HLE16 gives a (110)-oriented ZnMg₅O₆ surface (space group P4̄m2) (4.0 Å slab) an E_vac − E_CBM of 3.04 eV.
DFT (PBEsol) predicts that a (112̄0)-oriented Ni₂PdPt surface (space group R3m) (5.3 Å slab) has an electron work function of 4.99 eV.
r2SCAN+SOC gives tellurium-site chlorine (ClTe) (site 2 of 2) in Pd₁₃Te₃ (space group Fd3̄m) (on 1 of 6 sublattice sites) (remark: doubtful: it includes the strain energy of another functional's geometry) a substitutional energy of 1.54 eV.
PET-OMat-S (machine-learned potential) predicts that Ir substituting for Pd in kotulskite (PdTe) (space group P63/mmc) (1 in 16) has a substitutional energy of 0.75 eV.
MACE-MPA-0+D3(BJ) (machine-learned potential) gives MgGeO₃ (space group P2₁/m) a lowest zone-center optical phonon frequency (negative if imaginary) of 85.29 1/cm.
DFT (r2SCAN) gives aluminum-site indium (InAl) (site 2 of 2) in Zr₂Al₄C₅ (space group R3̄m) (x_In = 8.33%) a unit cell dimension a of 3.356 Å, a unit-cell edge length c of 41.42 Å, an average bond length at the dopant site (4 nearest neighbors) of 2.242 Å and a relative variation of the volume per atom of 1.945 %.
DFT (r2SCAN) gives a (101̄0)-oriented HfN surface (space group P6₃/mmc) (10.8 Å slab) an electron work function of 3.95 eV. When HfN (Fm-3m) is measured, the work function is 3.7 eV.
DD-r2SCANH predicts that P substituting for O (6-fold site) in Ca2Ga2O5 (space group Ima2) (1 in 20) has a calculated largest E_g near the Fermi energy of 3.217 eV, a calculated occupied-unoccupied gap of 3.217 eV, a total spin magnetic moment of the cell of 1 Bohr magnetons and a max. atomic spin moment m_s of 0.404 Bohr magnetons.
rVV10 gives a neutral Cu interstitial in ZrTa2Pt2Se10 (space group P3m1) (45-atom cell) a density of states within about 0.4 eV of the Fermi energy of 0.303 states/eV per atom.
HISS gives a two-dimensional structure of SnKFI₂ (space group P2₁/m) (1L nanosheet) an E_vac − E_CBM of 2.58 eV.
DFT (r2SCAN) predicts that ordered Pd₄Se₀.₅S₀.₅ (space group P4̄) has a density of 10.38 g/cc, an average nearest-neighbor distance ⟨d_NN⟩ of 2.410 Å, a unit cell dimension a of 5.216 Å, a unit-cell edge length c of 5.660 Å, an average distance from Se to its 8 nearest neighbors of 2.498 Å and an average distance from S to its 8 nearest neighbors of 2.409 Å.
DFT (r2SCAN) gives a neutral platinum-on-nickel antisite defect (PtNi) (site 3 of 3) in Ni₃Pt₃Fe₂ (space group Pmmm) (32-atom supercell) an average outward displacement of the defect's nearest neighbors of 0.039 Å and a maximum displacement of a host atom from its unrelaxed position of 0.066 Å.
LDA (VWN) predicts that RhScSi₃ (space group Cmmm) has a density of states within about 0.4 eV of the Fermi energy of 0.460 states/eV per atom.
hybrid DFT (HSE06) predicts that a (110)-oriented CsCl-type CoSc surface (10.9 Å slab) has a magnetic moment of 0.23 μB/atom.
DFT (r2SCAN) gives gold-site iron (FeAu) in A15 AuTa₃ (space group Pm3̄n) (on 1 of 8 sublattice sites) a density of states within about 0.4 eV of the Fermi energy of 1.013 states/eV per atom.
mBEEF predicts that a (112̄0)-oriented InBaGe surface (space group P3m1) (9.1 Å slab) has an electron work function of 3.59 eV.
DFT (PBEsol) gives PtNa₂C₆N₆ (space group P3̄1m) a V/N of 17.1 Å³/atom.
DFT (LDA) gives the (110) surface of Ir8In (space group I4/mmm) (11.6 Å film) an electron work function of 5.50 eV.
MACE-MPA-0 (machine-learned potential) predicts that In₂Nb₃Hf (space group P1) has a compression modulus of 125 GPa.
PBEsol+SOC predicts that a (110)-oriented Zn₂IrTi surface (space group F4̄3m) (12.9 Å slab) (remark: doubtful: the cells may differ in a second way, such as a distortion that only some of them made, so their differences needn't come from the stated change) has an electron work function of 4.36 eV.
DFT (r2SCAN) gives Rh₂IrV (space group P4/mmm) a unit cell dimension a of 3.769 Å and a unit-cell edge length c of 3.817 Å.
rev-vdW-DF2 gives hafnium-site iridium (IrHf) in Th3P4-type Hf₃N₄ (on 1 of 12 sublattice sites) a total spin magnetic moment of the cell of 0.950 Bohr magnetons and a max. atomic spin moment m_s of 0.395 Bohr magnetons.
r2SCAN+D3(BJ)-ATM predicts that a neutral tellurium-on-titanium antisite defect (TeTi) in ordered Zr₀.₅Ti₀.₅Te₂ (space group P2/m) (24-atom supercell) has a density of states within about 0.4 eV of the Fermi energy of 0.369 states/eV per atom.
DFT (r2SCAN) gives nickel-site zinc (ZnNi) (site 3 of 3) in Ni₅Mn₂Ge (space group Pbam) (on 1 of 20 sublattice sites) a density of states within about 0.4 eV of the Fermi energy of 0.416 states/eV per atom, an electron spin polarization in an energy window around E_F of -16.21 %, a total spin magnetic moment of the cell of 41.23 Bohr magnetons and a max. atomic spin moment m_s of 3.779 Bohr magnetons.